DFT-r2SCAN run on RbY(SeO3)Cl2 (space group P-1) finished: NN Se–O separation = 1.68 Å, NN Y–O separation = 2.28 Å, NN Y–Cl separation = 2.64 Å, NN Rb–O separation = 3.00 Å
r2SCAN + spin-orbit coupling run on AlSiO3 (space group P-31m), electrons finished: maximum S²σ/τ at 300 K = 33 ×10¹⁰ W/(m K² s), maximum S²σ/τ at 600 K = 47 ×10¹⁰ W/(m K² s), maximum S²σ/τ at 900 K = 53 ×10¹⁰ W/(m K² s)
r2SCAN+U run on CrVO4-type titanium(III) phosphate finished: specific heat at constant volume at 298 K = 0.670 J g⁻¹ K⁻¹
DFT-r2SCAN run on Cu3NbSe3S (space group R3m) (remark: signs depend on the cell's orientation) finished: d15 coefficient = 3.2 pC/N, d22 coefficient = 1.9 pC/N, d31 coefficient = 1.6 pC/N, d33 coefficient = -3.8 pC/N